Simulation summary

Ga2AlAs3 (space group P3m1), (11-20) surface, 6.0 Å film
functional: LDA
theoretical lowest direct band-gap energy E_dir: 0.528 eV

orthorhombic CoNi3B2 (space group Fmm2)
functional: PET-OMat-S (machine-learned potential)
remark: without LO-TO splitting
highest optical phonon frequency at Γ: 492 cm^-1

tetragonal HfGeO4 (space group I41/a), neutral Hf antisite on the Ge site (HfGe), relative to the pure elements, supercell of 24 atoms
functional: r2SCAN
remark: doubtful: it includes the strain energy of another functional's geometry
defect formation energy: -5.62 eV

Ge4Te3Se (space group R3m)
functional: optB88-vdW
isotropic shear modulus μ (Hill approximation): 22.58 GPa
Young's modulus E in the Hill approximation: 56.02 GPa
single-crystal elastic constant C11: 84.86 GPa
single-crystal elastic constant C12: 21.26 GPa
single-crystal elastic constant C13: 23.85 GPa
single-crystal elastic constant C33: 38.34 GPa

orthorhombic GaAlN2 (010) (space group Pmc21), 16.3 Å slab
functional: PBEsol
ionization energy: 5.89 eV

MoSeTe (space group R3m), sheet, 1 layer
functional: LDA
remark: doubtful
E_vac − E_CBM: 4.20 eV

Ru, slab model of the (111) surface, about 11 Å thick, with cobalt in place of the outermost ruthenium
functional: PBE
E_vac − E_F: 4.75 eV

orthorhombic MoSiO4 (space group Cmmm)
functional: MACE-MPA-0 (machine-learned potential)
isotropic shear modulus μ (Hill approximation): 82.39 GPa
Young's modulus E in the Hill approximation: 220.6 GPa
Hill-averaged Poisson ratio: 0.339

trigonal VSiC2 (space group P3m1), neutral interstitial C (C_i), relative to the pure elements, supercell of 32 atoms
functional: PBE
remark: doubtful: it includes the strain energy of another functional's geometry
defect formation energy: 1.72 eV

In3P2As (space group P3m1), neutral In vacancy (next to 4 P), 24-atom cell, from the pure elements
functional: PET-OMat-S (machine-learned potential)
defect formation energy: 3.92 eV

tetragonal HfTiCu2Ge2 (100) (space group I4mm), 3.7 Å slab
functional: PBEsol
surface energy: 2.15 J/m^2

Sc2InAlO6 (space group R3)
functional: r2SCAN
theoretical largest spacing between adjacent energy levels near the Fermi level: 4.532 eV
theoretical ε(lowest unoccupied) − ε(highest occupied): 4.532 eV